Calculated properties

[DFT-PBEsol] Nb6AlSiC4 (P-6m2), B substituting for C (site 2 of 2), 1 in 16: DOS within ~0.4 eV of EF = 0.362 states/eV per atom